With DFT (r2SCAN), we obtain for orthorhombic BaSrAg2AsSb [Imm2] a DOS within ~0.4 eV of E_F of 0.051 states/eV per atom and an enthalpy of mixing ΔH_mix from the P-6m2 end members Ba2Ag2AsSb and Sr2Ag2AsSb of 8.397 meV atom⁻¹.
Calculations on the (10-10) surface of FeAl6Si2 [P-62m] (5.8 Å film) with MACE-MPA-0 (machine-learned potential) yield a surface energy γ of 0.91 J/m2.
Calculations on a bismuth dopant on a zirconium site in tetragonal Ba2ZrTiO6 [P4mm] (1 in 4) with DFT (PBEsol) (remark: doubtful) yield a total spin magnetic moment of the cell of 0.333 μ_B and a largest on-site spin moment of 0.055 μ_B.
With WC, we obtain for the neutral phosphorus vacancy in tetragonal BaZn2GaP [I4mm] (25-atom cell, from the pure elements) (remark: doubtful: it includes the strain energy of another functional's geometry) a formation enthalpy of 2.31 eV.
Calculations on the (100) surface of ZrInAl2 [I-4m2] (4.0 Å film) with DFT (r2SCAN) yield an electron work function of 4.16 eV.
With vdW-DF2, we obtain for cubic Ti4Fe3RuAl8 [P-43m] an enthalpy of mixing ΔH_mix from the F-43m end members TiRuAl2 and TiFeAl2 of 2.189 meV atom⁻¹.
With r2SCAN+D3(BJ), we obtain for RhPt2Zn4 [I4/mmm] a DOS within ~0.4 eV of E_F of 0.265 states/eV per atom.
With vdW-DF-cx, we obtain for a neutral copper interstitial in monoclinic Co2AgCu2Al5 [Cm] (30-atom cell) (remark: doubtful: the average over energy may be far from the value at the Fermi level itself, and can even change the other way) a DOS within ~0.4 eV of E_F of 0.393 states/eV per atom.
Calculations on Mn substituting for Cu (site 6 of 7) in Ni5Cu7 [P3m1] (4.76% Mn) with DFT (r2SCAN) yield a unit cell dimension a of 2.499 Å, a cell parameter along the c axis of 24.66 Å, an average distance from the dopant site to its 12 nearest neighbors of 2.539 Å and a relative change in volume per atom of 0.797 %.
With PBEsol+DMFT, we obtain for an antimony dopant on a molybdenum site in D019 MoCo3 [P6_3/mmc] (1 in 6) a largest paramagnetic-state d-shell local moment at long times of 0.275 μ_B and a max. instantaneous d moment of 1.779 μ_B.
With r2SCAN-L, we obtain for Ti substituting for V in VWTaC3 [P3m1] (1 in 4) (remark: doubtful: it includes the strain energy of another functional's geometry) an energy of substitution of -1.39 eV.
With r2SCAN+D3(BJ), we obtain for monoclinic TiSn4S8Se2 [C2/m] a V/N of 23.0 Å³/atom.
Calculations on Ba2Au6Tl5In [Pm] with DFT (r2SCAN) yield a mean bond length at the In site for 7-fold coordination of 3.024 Å and a mean bond length at the Tl site for 7-fold coordination of 3.080 Å.
Calculations on orthorhombic Hg3SeTe2 [Imm2] with DFT (r2SCAN) yield an E_f of -0.21 eV per atom.
With hybrid DFT (HSE06), we obtain for Ni substituting for Pt in Y3Pt2AuZn3 [P31m] (1 in 6) a DOS within ~0.4 eV of E_F of 0.558 states/eV per atom.
Calculations on a neutral silicon interstitial in tetragonal HfSiS [P4/nmm] (24-atom cell) with DFT (r2SCAN) yield a maximum displacement of a host atom from its unrelaxed position of 0.284 Å.
Calculations on the (10-10) face of trigonal Cr2Al [P-3m1] (14.1 Å film) with HISS yield an electron work function of 3.95 eV.
With HSEsol, we obtain for the (110) face of tetragonal TiAgZnIn [P4mm] (4.2 Å film) a DOS within ~0.2 eV of E_F of 0.708 states/eV per atom.
Calculations on Sn substituting for Ga in V3GaC2 [P63/mmc] (1 in 8) with hybrid DFT (HSE06) yield a DOS within ~0.4 eV of E_F of 0.392 states/eV per atom.
Calculations on a (010) film of MoPt2Si2Ge (about 9 Å thick (on the ordered crystal's own axes), with Sn for the outermost Si) with DFT (PBEsol) yield a mean distance to the closest neighbouring atom of 2.481 Å, a z_max − z_min of the atomic positions of 9.214 Å and a substituent–host NN distance in the slab of 2.689 Å.
With r2SCAN-L, we obtain for a neutral Sn interstitial in Cs2SnZn2Te4 [P-1] (27-atom cell, from the pure elements) (remark: doubtful: it includes the strain energy of another functional's geometry) a formation enthalpy of 2.17 eV.
With r2SCAN+SOC, we obtain for the (10-10) face of rhombohedral Pt3B2 [R-3c] (3.4 Å film) a calculated E_g of 0.00 eV.
Calculations on the (100) face of tetragonal SrRuIrSi2 [I-4m2] (12.5 Å film) with DFT (r2SCAN) yield a DOS within ~0.2 eV of E_F of 0.464 states/eV per atom.
Calculations on Se substituting for P (site 2 of 5) in B6P5As [Cm] (1 in 10) with DFT (PBEsol) yield an energy of substitution of 2.19 eV.
With SevenNet-0 (machine-learned potential), we obtain for Pu2ZnPd3 [R-3m] (remark: doubtful: it relaxed to a cell whose proportions differ from the given one's by over 8%) a V/N of 19.7 Å³/atom.
With DFT (PBEsol), we obtain for monoclinic AlVO4 [C2/m] (remark: doubtful) an effective mass of electrons of 2.12 mₑ.
With hybrid DFT (HSE06), we obtain for orthorhombic RbSc2F7 [Cmmm] a calculated E_g of 8.26 eV.
Calculations on a neutral O vacancy (site 3 of 3) in CrHg5O6 [C2/c] (24-atom cell) with DFT (r2SCAN) yield an average outward displacement of the defect's nearest neighbors of -0.342 Å and a maximum displacement of a host atom from its unrelaxed position of 0.539 Å.
Calculations on a neutral Se interstitial in CaLa3Se4 [Cmmm] (32-atom cell, from the pure elements) with DFT (PBEsol) yield a formation enthalpy of 1.00 eV.
With EV93, we obtain for a neutral magnesium-on-lanthanum antisite (site 2 of 4) in tetragonal MgLa9Sn2 [P4/mmm] (24-atom cell) a DOS within ~0.4 eV of E_F of 1.306 states/eV per atom.
Calculations on an oxygen dopant on a nitrogen site (site 5 of 8) in rhombohedral Hf3Zr2V3N8 [R3m] (4.17% O) with DFT (PBEsol) (remark: doubtful) yield a unit cell dimension a of 3.118 Å, a cell parameter along the c axis of 59.77 Å, an average distance from the dopant site to its 6 nearest neighbors of 2.333 Å and a relative change in volume per atom of 0.414 %.
Calculations on the (11-20) face of trigonal Li2BaCaP2 [P-3m1] (8.8 Å film) with DFT (r2SCAN) yield an ionization potential (IP) of 3.28 eV.